DFT results

Formula  Case  Method  Remark  Result
model 2 of the a-SiO2/a-InGaZnO4 interface with a nearby oxygen vacancy  6.6 Å into the amorphous InGaZnO4 from interface 1, at a site bonded to 3 Ga + 1 In  TASK  one site in one model; the glass itself may hold the carrier; a nearby site is lower; a lower state of another sort isn't counted; a lower structure may be missing; the same calculation in HSE06 missed its lab check  transition level above valence band of amorphous InGaZnO4 (+2/0) 1.51 eV
oxygen-vacancy–nitrogen complex near the interface of an amorphous Al2O3 film on amorphous InGaZnO4  1.2 Å into the amorphous Al2O3 from interface 1  HSE06 hybrid DFT  one site in one model; one charge is only metastable; the glass itself may hold the carrier; includes a wider rearrangement of the stack; this method missed its lab check  transition level above valence band of amorphous InGaZnO4 (+2/+1) 3.08 eV
complex of one oxygen vacancy and 2 hydrogen atoms near the a-HfO2/a-InGaZnO4 interface  0.0 Å into the amorphous HfO2 from interface 1  HISS  one site in one model; a metastable level in HSE06; the glass itself may hold the carrier; the passivant doesn't stay bonded at the defect; the defect moves or rebonds away from this site; includes a wider rearrangement of the stack; the same calculation in HSE06 missed its lab check  transition level above valence band of amorphous InGaZnO4 (+3/+2) 3.13 eV